| crystal | symmetry | theory | avg. NN distance at the Sb site (2 neighbors) [Å] |
|---|---|---|---|
| monoclinic ordered RbK0.5Na0.5CuSb | Pm | HSE06 | 2.519 |